{"formula": "interstitial carbon in the subsurface region of stepped Mo(321)", "case": "energetically most favourable site up to 2.15 Å into the slab, at 1.8 C atoms per square nanometre", "xc": "BEEF-vdW on rescaled rev-vdW-DF2 geometries", "remark": "the same calculation in rev-vdW-DF2 missed its lab check on pure metals", "carbon absorption energy from CH₄ gas with release of 2 H₂ to the gas phase (positive = endothermic) [eV]": 1.89, "relative energy (on-surface carbon taken as zero) [eV]": 0.80}
{"formula": "IrSi", "sg": "Pnma, no. 62", "case": "native silicon interstitial", "xc": "PBEsol + transition-state theory with r2SCAN vibrations", "remark": "the same calculation in r2SCAN missed its lab check on diffusion in compounds; the perfect crystal would probably distort at 0 K; a lower path may exist; the crystal distorts easily, so it may depend on the cell", "base-10 logarithm of the a-axis defect diffusivity in cm²/s at 300 °C": -11.7}
{"formula": "isolated Cu adatom on Cu(100) with 0.25 ML of Mo substituted into the surface layer", "xc": "transition-state theory on RPBE with PBEsol's prefactor", "remark": "not checked against measurements; the added element's arrangement is assumed", "Γ_hop per path in the easiest direction at 25 °C [s⁻¹]": 300000, "Γ_hop per path in the easiest direction at 100 °C [s⁻¹]": 8e+06, "Γ_hop per path in the easiest direction at 250 °C [s⁻¹]": 3.4e+08, "Γ_hop per path in the easiest direction at 400 °C [s⁻¹]": 2.7e+09}
{"formula": "GaF₂(thf)⁻/GaF₃(thf) DEA channel (gas phase, F atom loss, product anion as loosely associated fragments)", "case": "thf: tetrahydrofuran", "xc": "r2SCAN-D4//ωB97X-D3(BJ)", "remark": "not checked against measurements", "thermochemical threshold at 0 K [eV]": 3.30}
{"formula": "Ce-doped polar orthorhombic Hf₀.₅Zr₀.₅O₂ (Pca2₁) with Ce on 6.25% of cation sites", "case": "biaxially strained (+2%) (001) film, one Hf₁₅Zr₁₅Ce₂O₆₄ special quasi-random supercell, monodomain state, direction 1 the long axis and direction 3 the polar axis, with P measured from fluorite", "xc": "LDA", "remark": "not checked against measurements", "e33 [C/m2]": -2.25, "e31 [C/m2]": -2.17, "e32 [C/m2]": -1.76, "e15 [C/m2]": -0.38, "e24 [C/m2]": 0.58}
{"formula": "acidic Si–C hydrolysis (cluster: SiF₃-CH₃, model for: low-k SiCOH, etchant: aq. H₃O⁺)", "case": "1 further explicit water, etchant at 1 mol/L, an alternative to the lowest path found, direct path with no adduct", "xc": "DLPNO-CCSD(T)/CBS//B3LYP-D4 plus ωB97M-V/SMD solvation", "remark": "this method missed its lab check; a structure keeps a stray imaginary mode; with so few waters the separated reactants lie too high, so the etchant seems too reactive", "Gibbs energy of activation at 25 °C taken as the largest increase from the reactants or any preceding minimum [kJ mol⁻¹]": 210.0}
{"formula": "cyclo[C(CH2CH3)CH2CH2CH2CH2CH] adsorbed on Ru(10-11)", "xc": "RPBE//rev-vdW-DF2", "remark": "the same calculation in rev-vdW-DF2 missed its lab check", "adsorption energy (negative values indicate binding) [eV]": 0.25, "formation energy referenced to gas-phase CH₄ and H₂ [eV]": 7.75}
{"formula": "reaction SiBr2I* → SiBr2* + I* on Si-terminated ZrSi2(021) (axes c < a < b)", "xc": "RPBE//rev-vdW-DF2", "remark": "not checked against measurements", "ΔE of reaction with adsorbates at infinite separation [eV]": -1.04}